Task: estimate the rev-vdW-DF2 result for the band of the O-H stretch of weakly hydrogen-bonded OH bonded to Si (the higher in wavenumber of 2 such; 2 modes per cell) at the reacting site before the step O-SiMe3* + HfCl4 → O-HfCl3* + SiMe3Cl (earlier: SiMe3(NMe2) binds at O-H and loses NMe2 as HNMe2) on alpha-cristobalite SiO2 (101) surface carrying 4.9 × 10¹⁴ single silanols/cm² (slab model with a cell area of 1.6 nm²).
Answer: average length of the stretching bonds 0.977 angstrom

Task: estimate the rev-vdW-DF2 result for the band of the Si-Ge stretch of GeH3 bonded to Si (mixed with the motion of the slab's own bonds; 2 modes per cell) at the reacting site after the step Ge2H6(g) → GeH3* + GeH3* (at the two atoms of one dimer (bare Si and bare Si)) on Si0.5Ge0.5(001)-(2×1) with all other surface sites capped by H (slab model with a cell area of 2.5 nm²) (remark: the product may have lower forms).
Answer: average length of the stretching bonds 2.388 angstrom

Q: What does DFT (PBEsol) give for the band of the C-H stretch of CH2 bonded to C and Ga (mixed with the C-H stretch of CH3 bonded to C; the higher in wavenumber of 2 such; one mode per cell) at the reacting site after the step O-H* + GaEt3 → O-GaEt2* + C2H6 on hydroxylated monoclinic HfO2(-111), with 2.3 terminal OH and 2.3 bridging OH per nm² (1.3 nm² cell) (remark: the product may have lower forms)?
A: The average length of the stretching bonds is 1.106 angstrom.

Task: estimate the rev-vdW-DF2 result for the band of the Ge-H stretch of GeH bonded to three Si (one mode per cell) at the reacting site before the step Br* + H* → HBr(g) (at neighbouring atoms of two dimers in one row (Ge-Br and Ge-H)) on otherwise H-terminated Si(001)-2×1 (slab model with a cell area of 2.4 nm²).
Answer: average length of the stretching bonds 1.550 angstrom

Task: estimate the DFT (PBEsol) result for the band of the Ru-F stretch of F bonded to Ru and W (mixed with the skeletal bend at W bonded to five F and three Ru; one mode per cell) at the reacting site after the step WF6 → WF5* + F* on bare (0001)-oriented Ru (slab model with a cell area of 1.0 nm²) (remark: the product may have lower forms).
Answer: average length of the stretching bonds 2.230 angstrom

Q: What does r2SCAN+rVV10 give for the band of the N-C stretch of CH3 bonded to N (mixed with the N-C stretch of CH2 bonded to C and N; the higher in wavenumber of 2 such; one mode per cell) at the reacting site after the step Hf(NEtMe)4 → Hf(NEtMe)3* + NEtMe* on clean β-Si3N4(0001) surface (slab model with a cell area of 1.5 nm²) (remark: the product may have lower forms)?
A: The average length of the stretching bonds is 1.455 angstrom, the bond-projected interatomic force constant in Cartesian coordinates is 20.1 eV/Å² and the relative weight of the specified vibration in the band is 26 %.